Computed values

Cs₃Al₂Sb₃ (space group P2₁/m), antimony antisite on the aluminum site (SbAl) by HSE06 (remark: further charges may be stable) → (0/1-) defect level above the top of the valence band 1.17 eV, (0/1-) defect level below the bottom of the conduction band 0.08 eV, (1-/2-) defect level above the top of the valence band 1.25 eV, (1-/2-) defect level below the bottom of the conduction band 0.00 eV
Ru₂Si₃ (space group Pbcn), boron substitutional on silicon (BSi), 8d site (0.18, 0.06, 0.59) by HSE06 → (0/1-) defect level above the top of the valence band 0.00 eV, (0/1-) defect level below the bottom of the conduction band 1.09 eV
ZnBeTe₂ (space group Pmn2₁), aluminum substitutional on zinc (AlZn) by r²SCAN+rVV10 with HSE06 band edges → (1+/1-) defect level above the top of the valence band 1.96 eV, (1+/1-) defect level below the bottom of the conduction band 0.61 eV
rutile TiO₂ (space group P4₂/mnm), iridium substitutional on titanium (IrTi) by DD-RSH-CAM (remark: further charges may be stable) → (0/1-) defect level above the top of the valence band 2.08 eV, (0/1-) defect level below the bottom of the conduction band 1.99 eV
Bi₄GeTe₇ (space group P3̄m1), tellurium-site vacancy (VTe), 2d position, fractional coordinates 1/3, 2/3, 0.65 by DD-RSH-CAM (remark: further charges may be stable) → (2+/0) defect level above the top of the valence band 0.44 eV, (2+/0) defect level below the bottom of the conduction band 0.35 eV, (0/2-) defect level above the top of the valence band 0.64 eV, (0/2-) defect level below the bottom of the conduction band 0.14 eV
tetragonal BaTiO₃ (space group P4mm), arsenic substitutional on oxygen (AsO), 1b position, fractional coordinates 0.5, 0.5, 0.04 by HSE06 (remark: further charges may be stable; By its imaginary polar vibration the perfect crystal would distort at 0 K, and these numbers are for the undistorted form) → (3+/1+) defect level above the top of the valence band 2.41 eV, (3+/1+) defect level below the bottom of the conduction band 0.94 eV, (1+/1-) defect level above the top of the valence band 2.43 eV, (1+/1-) defect level below the bottom of the conduction band 0.92 eV
Ba2NdSbO6 (space group R-3), O vacancy by HSE06 (remark: further charges may be stable; 4f levels left out) → (2+/0) defect level above the top of the valence band 2.89 eV, (2+/0) defect level below the bottom of the conduction band 2.84 eV
Ca₃Al₂N₄ (space group C2/c), nitrogen antisite on the aluminum site (NAl) by r²SCAN with HSE06 band edges → (2-/3-) defect level above the top of the valence band 2.67 eV, (2-/3-) defect level below the bottom of the conduction band 1.07 eV
monoclinic HfO2 (space group P21/c), S on O's site next to Sn on Hf's site by HSE06 (remark: the host may rearrange around S_O–Sn_Hf(+6); S_O–Sn_Hf(+6) may not be converged; a level of S_O–Sn_Hf may be missing) → (6+/4+) defect level above the top of the valence band 0.92 eV, (6+/4+) defect level below the bottom of the conduction band 4.76 eV
PbZrO₃ (space group Pbam), chlorine substitutional on oxygen (ClO), Wyck. 4f, x/a = 0, y/b = 0.5, z/c = 0.27 by r²SCAN with HSE06 band edges (remark: further charges may be stable) → (1+/1-) defect level above the top of the valence band 3.63 eV, (1+/1-) defect level below the bottom of the conduction band 0.23 eV
Ca₂(Se₂O₅)(SeO₃) (space group P1̄), nitrogen substitutional on oxygen (NO), Wyck. 2i, x/a = 0.25, y/b = 0.07, z/c = 0.96 by HSE06 → (3+/2+) defect level above the top of the valence band 0.57 eV, (3+/2+) defect level below the bottom of the conduction band 4.35 eV, (2+/1+) defect level above the top of the valence band 1.14 eV, (2+/1+) defect level below the bottom of the conduction band 3.78 eV, (1+/1-) defect level above the top of the valence band 2.10 eV, (1+/1-) defect level below the bottom of the conduction band 2.82 eV
CuPt-ordered Ga₂AsP, phosphorus antisite on the gallium site (PGa), site 3a: 0 0 0 by r²SCAN with HSE06 band edges → (2+/1+) defect level above the top of the valence band 0.85 eV, (2+/1+) defect level below the bottom of the conduction band 1.00 eV, (1+/0) defect level above the top of the valence band 1.02 eV, (1+/0) defect level below the bottom of the conduction band 0.84 eV, (0/1-) defect level above the top of the valence band 1.70 eV, (0/1-) defect level below the bottom of the conduction band 0.16 eV